Crystal	Symmetry	System	Method	Remark	Result
Ni at the Σ17 (410)[001] symmetric tilt grain boundary in fcc Cu	-	substituting for Cu 2.7 Å from the boundary plane, one solute atom per 0.79 nm²	r2SCAN	this method missed its lab check	segregation energy from a substitutional site in bulk Cu (negative if bound) 0.05 eV
F-43m AlAs containing 3.4×10²⁰ cm⁻³ of C_As defects (1.56% of As sites)	-	periodic array of neutral dopants, at the undoped r2SCAN lattice, no spin-orbit coupling	TASK on r²SCAN geometries	not checked against measurements	band velocity relative to the undoped band's (corrected for the array's band folding, at the Fermi surface) 0.98; spectral weight kept by the unfolded band (at the Fermi surface) 97 %; share of the band on C (at the Fermi surface) 0.9 %; share of the band on the replaced atom before doping (at the Fermi surface) 1.3 %
Ta2C	P-3m1	Pd migration by the vacancy mechanism, on Ta's site, paired with a vacancy of Ta	RPBE on r²SCAN geometries	the same calculation in r2SCAN missed its lab check	activation energy of diffusion at a fixed vacancy concentration 2.34 eV
reaction Pt(Cp)* + H* → Pt* + CpH* on Pt(111)	-	-	optB88-vdW//rev-vdW-DF2	this method puts whole depositions too far uphill	reaction energy (each species adsorbed separately) 0.18 eV
wurtzite AlN	P6_3mc	Al-site Y neighboring H at an interstitial site, charge 0, spin 1/2, about Cs symmetry, nucleus: N with 4 Al at 1.88 to 1.91 Å, 2.27 Å from the atom with the most spin	r²SCAN on HSE06 geometries	this charge is never the stable one; in a test radical the isotropic part was over 25% off the all-electron value	isotropic ¹⁴N hyperfine coupling a 12.2 MHz; axial ¹⁴N hyperfine coupling b (A∥ = a + 2b) 4.06 MHz
the reaction CH3C(C)NCCHN* → CH3C(C)NC* + HCN* on Al/Co-terminated CoAl(110) precovered with 2.2 I per nm²	-	0.91 nm² cell	rev-vdW-DF2	this method missed its lab check on clean surfaces' barriers; the barrier may be too high, as the path starts above the reactants' lowest state; the program warned about an electronic state	activation barrier from the adsorbed reactant 1.41 eV; reverse activation barrier from the separately adsorbed products 1.95 eV; energy of the transition state less that on the clean surface, both relative to the gas 0.10 eV
La at the Cu(111)/β-Si3N4(0001) coincidence interface	-	one solute atom per 0.50 nm², matched at 9:1 surface cells, rotated by 0°, Si3N4 strained by -0.3% and -0.3%	r2SCAN	not checked against measurements; an idealized interface, with no sites tried inside the Si3N4; the conductor would break within itself first; the fracture surfaces are metastable; includes a transfer of charge that parted faces wouldn't have	free-surface segregation energy from a substitutional site in bulk Cu (negative if bound) (solute on the Si3N4 fracture surface) -5.73 eV
[Fe(C2H8N2)(H2O)4]²⁺(aq) ⇌ [Fe(C2H8N2)(OH)(H2O)3]⁺(aq) + H⁺(aq)	-	ligand, in any protonation state: ethylenediamine	r²SCAN-D4/SMD//B3LYP-D4 with 12 explicit outer waters	the same calculation in ωB97M-V/SMD missed its lab check; the method's mean absolute error on like measurements is 2.6 log units	pKa at 25 °C 5.5
Ge DB backed by three Ge atoms near the Ge(110)/GeO2 interface	-	0.8 Å into the Ge from interface 2, total charge 0, reaction: Ge• + H2 → Ge-H + H	HISS + transition-state theory with a kT/h prefactor	one path at one site in one model; the released atom ends up bonded, not free; not checked against measurements	log10 of the zero-point-corrected forward rate per second (at 125 °C) -1.1; log10 of the zero-point-corrected forward rate per second (at 400 °C) 4.8; log10 of the zero-point-corrected reverse rate per second (at 125 °C) 3.7; log10 of the zero-point-corrected reverse rate per second (at 400 °C) 7.7
monolayer AgBiP2S6 in the CuInP2S6 structure	-	uniform polarization reversal at fixed lattice	LDA	not checked against measurements	switching barrier 27.77 meV per 10-atom cell
surface-hydroxylated (0001) α-Al2O3 (areal density of bridging OH = 15.3 nm⁻²)	-	Al atom (in CH3AlClO3; bonded to O and Cl, and to 3 O of the surface) of the adsorbed product of the step O-AlMeCl* + O3 → O-AlCl(OOOMe)* (earlier: AlMe2Cl monomer binds at O-H and loses Me as CH4), coverage 0.73 per nm²	PBEsol ΔSCF on r²SCAN+rVV10 geometries	its lab check passed, but had no case like this; its calibration, in a metal, may not carry over; the product may have lower forms	core-level Al 2p3/2 binding energy (from the vacuum level of the adsorbate-free surface, calibrated to one measured line) 78.20 eV
OH⁻ attack on Si(OH)3-F in water leading to Si–F cleavage	-	1 further explicit water, etchant at 1 mol/L, associative path	LC-ωPBE-D3(BJ)/SMD//B3LYP-D4	this method missed its lab check; with so few waters the barrier may be far off	Gibbs energy barrier at 25 °C (largest rise from the reactants or any minimum reached first) 47.5 kJ/mol; log10 of the Eyring rate per bond in s⁻¹ (25 °C, 1 mol/L of etchant) 4.5
dissociation of adsorbed SiH3Cl into adsorbed SiH3 and Cl on CO-precovered Co/Si-terminated CoSi(100) (3.4 CO/nm²)	-	1.17 nm² cell	harmonic transition-state theory on r²SCAN+rVV10//rev-vdW-DF2	the same calculation in rev-vdW-DF2 missed its lab check on clean surfaces' barriers; the barrier may be too high, as the path starts above the reactants' lowest state; the slab's lower magnetic state isn't used	log10 of the backward rate constant in s⁻¹ (300 °C, per site at unit coverages) 6.8; log10 of the reaction probability per collision from the gas (300 °C, if the layer doesn't block it) 0.0
clean Ge(001)-2×1	-	reaction Sb(CH3)3(g) → Sb(CH3)2* + CH3* (dissociative adsorption; the two halves go to facing atoms of two dimer rows) at whichever two nearby dimer atoms give the lowest path (bare Ge and bare Ge), 2.56 nm² cell	transition-state theory on RPBE//r²SCAN+rVV10	r2SCAN+rVV10 missed its lab check on barriers	log10 of the rate constant of crossing the barrier in s⁻¹ (from the adsorbed state, 300 °C) 1.0; log10 of the rate constant of crossing the barrier in s⁻¹ (from the adsorbed state, 400 °C) 2.7; log10 of the rate constant of crossing the barrier in s⁻¹ (from the adsorbed state, 500 °C) 3.9
SiH3N(CH3)2 adsorbed on Ni/Si-terminated NiSi(111) precovered with 2.6 PF3 per nm²	-	1.16 nm² cell	rev-vdW-DF2	the layer rearranges into a higher form than its reference, and a lower one may exist; an adsorbed state may be short-lived	longest Si-H bond length within the adsorbate 1.75 Å
a-InGaZnO4 model prepared by cooling at 270 K/ps	-	O atom (of a hydroxyl; neighbours Zn at 2.04 Å (which has 4 O), In at 2.15 Å (5 O), In at 2.28 Å (4 O); H at 1.005 Å; 1.01 Å from the defect) at interstitial H (charge -1; as a hydroxyl; nearest metals In at 2.4 Å, In at 2.6 Å, Zn at 2.6 Å, Zn at 2.8 Å and Ga at 2.9 Å)	r2SCAN	not checked against measurements; a learned potential made the glass; it may ionize in a larger cell; metals trap two of the electrons, and in HSE06 such forms are almost never as stable as charge +1; includes a lasting rearrangement of the glass; without the cell's charged background, about 0.2 eV higher per unit of positive charge; with the core hole its sign may differ	initial-state O 1s binding-energy shift (relative to its element's mean in the defect-free film) 0.59 eV; initial-state O 1s binding-energy shift (relative to the same atom without the defect) 1.26 eV
the reaction N2H4* → NH2NH* + H* on Mo(110) precovered with 12.5 CO per nm²	-	1.12 nm² cell	harmonic transition-state theory on r²SCAN+rVV10//rev-vdW-DF2	the same calculation in rev-vdW-DF2 missed its lab check on clean surfaces' barriers	log10 of the forward rate constant in s⁻¹ (200 °C) 0.5; log10 of the forward rate constant in s⁻¹ (300 °C) 2.7; log10 of the forward rate constant in s⁻¹ (400 °C) 4.3; log10 of the backward rate constant in s⁻¹ (300 °C, per site at unit coverages) -6.2
4H-SiC	P63mc	Mg on Si's site next to a vacancy of Si, on the quasi-cubic site of Si and the quasi-cubic site of Si, net spin 0 μB at charge 0 and 1 μB at charge -1, in a metastable form at charge -1	DD-r²SCAN	the same atoms are lower as another defect; the spin is unsure; may be a broken-symmetry spin state; from an extrapolated curve; such barriers missed their lab check, and real ones can be far lower	classical capture barrier from the configuration-coordinate curves (hole capture at charge -1) 1.19 eV
a-GaZnO (Ga:Zn = 1:2)	-	O atom (neighbours Ga at 1.87 Å (which has 4 O), Zn at 2.00 Å (4 O), Zn at 2.05 Å (4 O), Zn at 2.13 Å (4 O)), defect-free, quenched sample 7, 1 eV broadening, energy scale calibrated to ZnO's measured peak	r²SCAN with half a core hole	not checked against measurements; a learned potential made the glass	peak cross-section of the O K-edge absorption (1st of 3 peaks) 1.24 Mb; peak cross-section of the O K-edge absorption (2nd of 3 peaks) 1.20 Mb; peak cross-section of the O K-edge absorption (3rd of 3 peaks) 0.56 Mb
ordered In0.5Al0.5P	P-4m2	O at an interstitial site	r²SCAN with HSE06 band edges	a lower state may be missing; a further charge may be stable	highest stable charge 0.00 e; lowest stable charge -2 e
N2H4 adsorbed on Rh(111) precovered with 1.9 (MeCp) per nm²	-	1.57 nm² cell	rev-vdW-DF2	this method missed its lab check on clean surfaces	adsorption energy (negative if bound) -1.15 eV
α-cristobalite SiO2(101) with 4.9 single silanols per nm²	-	W atom (in Cl3HSW; bonded to 3 Cl and S, and to O of the surface) of the adsorbed product of the step O-WCl4* + H2S → O-WCl3(SH)* + HCl (earlier: WCl5 binds at O-H and loses Cl as HCl), coverage 0.61 per nm²	r²SCAN ΔSCF on r²SCAN+rVV10 geometries	its lab check passed, but had no case like this; its calibration, in a metal, may not carry over; the product may have lower forms; about the mean of a spin-split line; less sure for a transition metal in a compound	core-level W 4f7/2 binding energy (from the vacuum level of the adsorbate-free surface, calibrated to one measured line) 41.16 eV
amorphous In-Ga-Zn oxide (In:Ga:Zn = 2:1:3)	-	Ga atom (bonded to 4 O; 2.48 Å from the defect) at interstitial H (charge -1; as H on metal; nearest metals Zn at 1.6 Å, Zn at 1.7 Å, Ga at 2.5 Å, Zn at 2.5 Å and Ga at 3.0 Å)	LAK on r²SCAN geometries	such values missed their lab check; a learned potential made the glass; usually not the lowest form at this charge	quadrupole coupling C_Q of ⁷¹Ga 15.9 MHz
surface decomposition of MoBr3* to MoBr2* + Br* on the Si termination of Mo5Si3(110)	-	-	rev-vdW-DF2	this method puts whole depositions too far uphill	reaction energy (each species adsorbed separately) -0.35 eV
glassy SnO2	-	one He atom, at one cell's lowest site, centred 1.9 Å from the nearest atom of the undisturbed glass, closest contact He to O 2.27 Å	PBE0-D3(BJ) on r²SCAN+rVV10 geometries	not checked against measurements; a learned potential made the glass	solution energy (from the free gas, negative if bound) 0.44 eV
thermal ALD of Ir on Ir(111) from Ir(Me-amd)(CO)2, then CH3CH(CH3)OH	-	doses: 10 Pa for 2 s then 100 Pa for 10 s, with 5 s purges, Me-amd: N,N'-dimethylacetamidinate	a mean-field microkinetic model on optB88-vdW//rev-vdW-DF2 (worse than guessing on published processes)	this model missed its lab check; the model has no sink for the precursor's carbon, so any that stays limits growth; no growth of Ir, with solid C favoured; that may be false, as this functional puts deposition too far uphill; not yet steady	net Ir growth per cycle (100 °C) 0.052 atoms/nm²
wurtzite ZnO with Y on 4.17% of the cation sites and compensating vacancies on 2.08% of the cation sites	-	stress-free, one quasi-random Zn45Y2O48 cell	PBEsol	not checked against measurements	longitudinal sound speed along c at open circuit 6.23 km/s
Si0.5Ge0.5(100) with all dimers as OH–Si–Ge–H, alternating in orientation along the row	-	C atom (in C2H5; bonded to 3 H and C) of reacted AlEt3 (split into C4H11AlO (with OH from the slab, with no bond to the surface) and C2H5 (on Si)), coverage 0.82 per nm²	r²SCAN+rVV10	one random arrangement of the alloy; other products may be lower	bond length C-H 1.09 Å; bond length C-C 1.53 Å; height above the adsorbate-free surface's top heavy atom 1.2 Å
amorphous InGaZnO_x (In/Ga/Zn molar ratio 5/1/6)	-	O atom (bonded to 1 In and 3 Zn; 3.56 Å from the defect) (the lower in coupling of 2 such) at interstitial H (charge -1; as a hydroxyl; nearest metals Zn at 2.3 Å, Zn at 2.6 Å, In at 2.7 Å, In at 2.9 Å and In at 2.9 Å)	LAK on r²SCAN geometries	such values missed their lab check; a learned potential made the glass; it may ionize in a larger cell; metals trap two of the electrons, and in HSE06 such forms are almost never as stable as charge +1; includes a lasting rearrangement of the glass	quadrupole coupling C_Q of ¹⁷O -1.80 MHz
the aqueous oxidation of the Si-H bond of SiF3-H by H2O2 with HF	-	3 further explicit waters, etchant at 1 mol/L, its parts already together, multistep oxidation	DLPNO-CCSD(T)/CBS//B3LYP-D4 plus ωB97M-V/SMD solvation	this method missed its lab check	Gibbs energy barrier at 25 °C (largest rise from the reactants or any minimum reached first) 81.5 kJ/mol; log10 of the Eyring rate per bond in s⁻¹ (25 °C, 1 mol/L of preassociated etchant) -1.5
a-SiOₓ (x = 1.75, Si40O70 model)	-	reaction Si-Si + HBr → Si-Br + H-Si of one molecule with one Si-Si bond, at one 2.38 Å bond picked as typical, with the attacked Si bonded to 3 O and 1 Si, and the leaving Si to 3 O and 1 Si at angles of 107°, 108° and 118° to the bond	r²SCAN+rVV10	the glass is a bond-switching model	calculated gap of the cell at Γ (before the molecule comes) 4.81 eV; calculated gap of the cell at Γ (with the molecule beside it, before it reacts) 4.76 eV; calculated gap of the cell at Γ (at the transition state) 3.71 eV; calculated gap of the cell at Γ (in the product) 4.75 eV
ordered Hf0.5Zr0.5O2	Pc	Hf-site Cr, net spin 2 μB at charge 0 and 3 μB at charge -1	r2SCAN	such barriers missed their lab check, and real ones can be far lower	classical capture barrier from the configuration-coordinate curves (electron capture at charge 0) 0.81 eV; Marcus capture barrier (electron capture at charge 0) 0.97 eV